DFT results

amorphous InGaZnO4 with a low mass density of 5.24 g cm⁻³, In atom (bonded to 5 O at 2.04 to 2.14 Å), quenched structure 4, no defects / LAK on r2SCAN geometries (remark: such values missed their lab check, which had only other elements; a learned potential made the glass) / quadrupole coupling constant C_Q of ¹¹⁵In: 211 MHz